First-principles data

r2SCAN+rVV10 shifted to the HSE06 gap run on rhombohedral RuNaCl₆ [R3̄m] finished: theoretical onset above band gap = 0.33 eV, onset of direct absorption at 10 per μm = 2.23 eV, direct absorption at 589 nm = 5.4 per μm, efficiency of an ideal solar cell 0.5 μm thick by direct absorption = 18.3 %